formula  space group  system  theory  remark  result  experiment
Hf3GaN2  Immm  -  PET-OMAD-S (machine-learned potential)  -  wavenumber of the lowest-lying optical phonon at the Brillouin zone centre (negative if imaginary) 30.06 cm-1  -
RuPtAgAl  F-43m  -  BLYP  -  mean atomic volume 16.1 Å^3/atom  -
Fe2Mg3MnPt6  Cmmm, orthorhombic  -  BEEF-vdW  not the ground state  density of states within about 0.4 eV of the Fermi energy 0.563 states/eV per atom; spin polarization near the Fermi level -46.10 %; maximum site-projected spin moment 3.830 Bohr magnetons; excess enthalpy over a mechanical mixture of P4/mmm MgFePt2 and P4/mmm MgMnPt2 8.453 meV per atom  -
HfTe  I41md, tetragonal  -  rev-vdW-DF2  without LO-TO splitting  highest phonon wavenumber at q = 0 (without LO–TO splitting) 185 cm-1  -
AlPt  P4/nmm, tetragonal  -  DFT (LDA)  -  basal-plane ρλ 9.348 10⁻¹⁶ Ω m²; out-of-plane (c-axis) ρλ product 10.90 10⁻¹⁶ Ω m²  -
AlInMgO4  Imma, orthorhombic  -  DFT (r2SCAN)  -  mean atomic volume 11.1 Å^3/atom  -
Ba2CaO3  C2/c, monoclinic  +1.2% shear strain between [001] and [010]  DFT-PBEsol  -  strain energy 0.212 meV per atom; σ_shear 0.283 GPa  -
GaInN2  P3m1, trigonal  -  PBEsol on HSE06 bands with spin–orbit coupling  -  μh,ab (300 K) 57.71 cm²/(V s); hole mobility parallel to c at T = 300 K 34.46 cm²/(V s); hole mobility along the stress direction at 300 K 34.46 cm²/(V s); 300 K mobility of holes averaged over directions perpendicular to the stress 57.71 cm²/(V s)  -
YZrSb  P4/nmm  -  DFT-PBEsol  -  wavenumber of the lowest-lying optical phonon at the Brillouin zone centre (negative if imaginary) 88.45 cm-1; phonon resistivity ρph perpendicular to c at T = 300 K 31.41 μΩ cm; phonon contribution to the c-axis resistivity at 300 K 103.6 μΩ cm; electron-phonon coupling constant λ 0.393; electronic MFP λe (T = 300 K) 3.967 nm  -
Cd2MgS3  P3m1, trigonal  -  DFT (LDA)  -  mean atomic volume 23.2 Å^3/atom  -
Ca2CuO4Zn  P4/mmm, tetragonal  -  hybrid DFT (HSE06)  -  calculated bandgap 0.00 eV  -
vanadium disilicide (VSi2)  Fddd, orthorhombic  -0.5% biaxial strain in the (100) plane  DFT (r2SCAN)  -  wavenumber of the lowest-lying optical phonon at the Brillouin zone centre (negative if imaginary) 208.1 cm-1  -
Ni4O8SiSn  F-43m, cubic  at 4 GPa  PBEsol+DMFT  -  largest local d moment surviving at long times in the paramagnet 1.872 Bohr magnetons; maximum instantaneous local moment of a d shell 1.906 Bohr magnetons  -
AuZn4  I4/mmm, tetragonal  -  PET-MAD-S 1.6 (machine-learned potential)  -  wavenumber of the lowest-lying optical phonon at the Brillouin zone centre (negative if imaginary) 67.89 cm-1  -
Al5GaP6  P-4m2, tetragonal  at 2 GPa  DFT-PBEsol  without LO-TO splitting  highest phonon wavenumber at q = 0 (without LO–TO splitting) 489 cm-1  -
InAl3As4  Pmm2  -  DFT (r2SCAN)  -  density 4.262 g/cm3; mean nearest-neighbour distance 2.476 Å; a-axis length 4.085 Å; b-axis lattice constant 8.181 Å; lattice parameter c 5.776 Å; average distance from the As site to its 4 nearest neighbors 2.505 Å  -
α-elemental boron  R-3m, rhombohedral  -  BEEF-vdW  -  calculated bandgap 1.43 eV  B (phase not stated): band gap = 1.5 eV (0 K)
AlGaSe3  Cc, monoclinic  -  rMS-RPBEl  -  E_form -0.70 eV/atom  -
aluminum monophosphide (AlP)  P42/mnm, tetragonal  +3% biaxial strain in the (100) plane, other dimensions held  DFT (r2SCAN)  -  static dielectric constant 9.7  unstrained AlP (zincblende, F-43m): static permittivity = 9.8 (298 K)
Cs3AuCl2  I4/mmm  -  PET-MAD-S 1.6+D3(BJ) (machine-learned potential)  -  single-crystal elastic constant C44 3.60 GPa; ν (Hill average) 0.290; isotropic aggregate VP 2.351 km s⁻¹; isotropic aggregate VS 1.277 km s⁻¹; ΘD (elastic) 121.4 K  -
Al5MoTi2  Pmm2, orthorhombic  -  DFT-PBEsol  -  ΘD (elastic) 545.6 K  -
TaNbCrRu  P4mm  -  MACE-MPA-0 (machine-learned potential)  -  wavenumber of the lowest-lying optical phonon at the Brillouin zone centre (negative if imaginary) 111.7 cm-1  -
NbO2Sr  R-3m, rhombohedral  -  DFT-PBEsol  -  density of states within about 0.4 eV of the Fermi energy 0.445 states/eV per atom; Hill-averaged shear modulus GH 65.89 GPa; aggregate Young's modulus Y (VRH) 175.2 GPa; frequency of the highest optical mode at Γ in the computed cell 457.5 cm-1; ν (Hill average) 0.330; isotropic aggregate VP 6.116 km s⁻¹  -
CaGaGePt2  I4mm, tetragonal  -  PET-OMat-S (machine-learned potential)  -  wavenumber of the lowest-lying optical phonon at the Brillouin zone centre (negative if imaginary) 72.04 cm-1  -